Crystal	Case	Method	Remark	Average high-frequency dielectric constant ε∞
C-substituted o-HfO2 (Pca2₁, polar) with C on 1.56% of anion sites and compensating vacancies on 1.56% of O sites	σ = 0, Hf32CO62 supercell	hybrid DFT (HSE06)	not checked against measurements	4.53
tetragonal (P42/nmc) Hf0.5Zr0.5O2 with Al on 6.25% of the cation sites, Ti on 3.12% of the cation sites and compensating vacancies on 1.56% of the O sites	stress-free, one quasi-random Zr15Hf14Al2TiO63 cell	DFT (LDA)	not checked against measurements; the tetragonal cell is distorted, and is tetragonal only on average	5.25
monoclinic (P21/c) HfO2 with Tb on 6.25% of the cation sites and compensating vacancies on 1.56% of the O sites	stress-free, one quasi-random Hf30Tb2O63 cell	DFT (LDA)	not checked against measurements	4.91
lanthanum-doped tetragonal HfO2 (P42/nmc) with a dopant cation fraction of 12.5%, compensating oxygen vacancies at a site fraction of 3.12% and the dopants filling neighboring cation planes one by one along the polar phase's c direction	σ = 0, Hf28La4O62 supercell	DFT (LDA)	not checked against measurements; the tetragonal cell is distorted, and is tetragonal only on average; the cell is held, and may deform if free	5.12